| formula | symmetry | system | theory | result |
|---|---|---|---|---|
| tetragonal MnCuCs<sub>2</sub>Cl<sub>6</sub>(100) slab | No. 139 | 7.2 Å film | HISS | electron affinity (EA) 5.88 eV |
| rhombohedral GaCuNiLa(11-20) slab | No. 160 | 10.5 Å film | HSE12s | electronic DOS in a window of about ±0.2 eV centered on the Fermi energy 0.666 states/eV per atom |